MnCoZn2 in I4/mmm by DFT (LDA) -> net spin moment 1.11 μB per atom